compound	space group	case	method	result
RbNaClI(110) surface	No. 99	9.7 Å film	PBE	avg. NN distance r$_{NN}$ 2.953 Å; z$_{max}$ − z$_{min}$ of the slab's atomic positions 6.540 Å; separation of the closest pair of atoms 2.633 Å
GaAl$_{2}$P$_{3}$(010) surface	No. 44	11.6 Å film	PBEsol	avg. NN distance r$_{NN}$ 2.345 Å; z$_{max}$ − z$_{min}$ of the slab's atomic positions 10.07 Å; separation of the closest pair of atoms 2.322 Å
WMoGe$_{2}$Si$_{2}$(010) surface	No. 38	9.3 Å film	PBE	avg. NN distance r$_{NN}$ 2.558 Å; z$_{max}$ − z$_{min}$ of the slab's atomic positions 7.436 Å; separation of the closest pair of atoms 2.532 Å
ZrNbSi$_{2}$(11$\bar{2}$0) surface	No. 166	3.7 Å film	PBE	avg. NN distance r$_{NN}$ 2.486 Å; z$_{max}$ − z$_{min}$ of the slab's atomic positions 2.307 Å; separation of the closest pair of atoms 2.452 Å
marcasite-type RuSb$_{2}$(100) surface	-	9.0 Å film	PBE	avg. NN distance r$_{NN}$ 2.592 Å; z$_{max}$ − z$_{min}$ of the slab's atomic positions 8.269 Å; separation of the closest pair of atoms 2.563 Å
wurtzite InP(11$\bar{2}$0) surface	-	6.3 Å film	r²SCAN	avg. NN distance r$_{NN}$ 2.525 Å; z$_{max}$ − z$_{min}$ of the slab's atomic positions 4.560 Å; separation of the closest pair of atoms 2.496 Å
TiVGe$_{2}$Si$_{2}$(110) surface	No. 22	10.3 Å film	PBEsol	avg. NN distance r$_{NN}$ 2.495 Å; z$_{max}$ − z$_{min}$ of the slab's atomic positions 9.629 Å; separation of the closest pair of atoms 2.405 Å
ZrCS	C2/m	(010) surface, 7.2 Å film	PBE	avg. NN distance r$_{NN}$ 1.931 Å; z$_{max}$ − z$_{min}$ of the slab's atomic positions 6.101 Å; separation of the closest pair of atoms 1.302 Å
CuSnO$_{2}$	No. 99	2D slab, 2 layers	rev-vdW-DF2	avg. NN distance r$_{NN}$ 2.020 Å; distance between the outermost atomic planes 6.062 Å; mean interlayer distance 4.499 Å
Mg$_{2}$AsI(11$\bar{2}$0) surface	No. 160	6.6 Å film	PBEsol	avg. NN distance r$_{NN}$ 2.581 Å; z$_{max}$ − z$_{min}$ of the slab's atomic positions 4.918 Å; separation of the closest pair of atoms 2.457 Å
Sr2HfSnO6	I4/m	(100) surface, 5.7 Å film	PBEsol	avg. NN distance r$_{NN}$ 2.078 Å; z$_{max}$ − z$_{min}$ of the slab's atomic positions 4.879 Å; separation of the closest pair of atoms 1.905 Å
half-Heusler TiPtGe	F-43m	(110) surface, 4.2 Å film	PBE	avg. NN distance r$_{NN}$ 2.482 Å; z$_{max}$ − z$_{min}$ of the slab's atomic positions 2.318 Å; separation of the closest pair of atoms 2.418 Å
Co$_{2}$C(001) surface	No. 58	5.7 Å film	LDA	avg. NN distance r$_{NN}$ 1.820 Å; z$_{max}$ − z$_{min}$ of the slab's atomic positions 4.232 Å; separation of the closest pair of atoms 1.796 Å
SiSe$_{2}$(110) surface	No. 122	10.6 Å film	PBE	avg. NN distance r$_{NN}$ 2.247 Å; z$_{max}$ − z$_{min}$ of the slab's atomic positions 10.46 Å; separation of the closest pair of atoms 2.094 Å
TaW(010) surface	No. 65	18.5 Å film	PBE	avg. NN distance r$_{NN}$ 2.768 Å; z$_{max}$ − z$_{min}$ of the slab's atomic positions 16.21 Å; separation of the closest pair of atoms 2.706 Å
TaNb(010) surface	No. 65	13.9 Å film	PBEsol	avg. NN distance r$_{NN}$ 2.784 Å; z$_{max}$ − z$_{min}$ of the slab's atomic positions 11.42 Å; separation of the closest pair of atoms 2.759 Å
fcc Al(001) surface	-	8.0 Å film	PBEsol	avg. NN distance r$_{NN}$ 2.838 Å; z$_{max}$ − z$_{min}$ of the slab's atomic positions 6.203 Å; separation of the closest pair of atoms 2.838 Å
In$_{2}$GaSb$_{3}$(010) surface	No. 44	13.8 Å film	PBE	avg. NN distance r$_{NN}$ 2.763 Å; z$_{max}$ − z$_{min}$ of the slab's atomic positions 11.88 Å; separation of the closest pair of atoms 2.703 Å
VOBr	No. 59	2D slab, 1 layer	PBE+D3(BJ)	avg. NN distance r$_{NN}$ 2.137 Å; distance between the outermost atomic planes 5.464 Å; cell parameter a 3.413 Å; unit-cell parameter b 3.752 Å
LiBO2	P21/c	(010) surface, 10.9 Å film	r²SCAN	avg. NN distance r$_{NN}$ 1.486 Å; z$_{max}$ − z$_{min}$ of the slab's atomic positions 8.959 Å; separation of the closest pair of atoms 1.314 Å
Al$_{2}$AsN(010) surface	No. 8	7.1 Å film	r²SCAN	avg. NN distance r$_{NN}$ 1.983 Å; z$_{max}$ − z$_{min}$ of the slab's atomic positions 6.735 Å; separation of the closest pair of atoms 1.801 Å
SnSi$_{2}$CGe$_{2}$(100) surface	No. 44	3.8 Å film	PBE	avg. NN distance r$_{NN}$ 2.057 Å; z$_{max}$ − z$_{min}$ of the slab's atomic positions 3.030 Å; separation of the closest pair of atoms 1.814 Å
Pb$_{5}$S$_{4}$Se(010) surface	No. 71	8.9 Å film	PBEsol	avg. NN distance r$_{NN}$ 2.875 Å; z$_{max}$ − z$_{min}$ of the slab's atomic positions 5.991 Å; separation of the closest pair of atoms 2.836 Å
InBi	P4/nmm	(100) surface, 12.2 Å film	PBEsol	avg. NN distance r$_{NN}$ 3.081 Å; z$_{max}$ − z$_{min}$ of the slab's atomic positions 9.553 Å; separation of the closest pair of atoms 3.030 Å
HfTi$_{3}$(100) surface	No. 44	4.5 Å film	PBEsol	avg. NN distance r$_{NN}$ 2.734 Å; z$_{max}$ − z$_{min}$ of the slab's atomic positions 2.948 Å; separation of the closest pair of atoms 2.709 Å
NbWO4	-	(010) film, about 11 Å thick ({110} on the underlying tetragonal axes), with S for the outermost O	PBE	avg. NN distance r$_{NN}$ 2.026 Å; distance between the outermost atomic planes 11.04 Å; distance from a substituent to the closest unsubstituted atom of the slab 2.300 Å
Ca$_{3}$Hg$_{2}$	-	(100) slab, about 8 Å thick, with Ag for the outermost Hg	PBEsol	avg. NN distance r$_{NN}$ 3.001 Å; distance between the outermost atomic planes 6.650 Å; distance from a substituent to the closest unsubstituted atom of the slab 2.918 Å
ZrGeO$_{4}$(100) surface	No. 119	3.9 Å film	PBE	avg. NN distance r$_{NN}$ 1.884 Å; z$_{max}$ − z$_{min}$ of the slab's atomic positions 3.119 Å; separation of the closest pair of atoms 1.826 Å
Al3N2As	Imm2	(100) surface, 4.9 Å film	PBE	avg. NN distance r$_{NN}$ 1.956 Å; z$_{max}$ − z$_{min}$ of the slab's atomic positions 4.460 Å; separation of the closest pair of atoms 1.828 Å
Cd$_{5}$S$_{4}$Se(11$\bar{2}$0) surface	No. 160	4.2 Å film	PBE	avg. NN distance r$_{NN}$ 2.496 Å; z$_{max}$ − z$_{min}$ of the slab's atomic positions 2.817 Å; separation of the closest pair of atoms 2.481 Å
Pt2S2SeTe	P3m1	sheet, 1 layer	PBE+D3(BJ)	avg. NN distance r$_{NN}$ 2.494 Å; distance between the outermost atomic planes 7.749 Å; cell parameter a 3.727 Å
Li$_{2}$NbBiO$_{6}$(11$\bar{2}$0) surface	No. 148	5.2 Å film	PBEsol	avg. NN distance r$_{NN}$ 1.938 Å; z$_{max}$ − z$_{min}$ of the slab's atomic positions 4.703 Å; separation of the closest pair of atoms 1.759 Å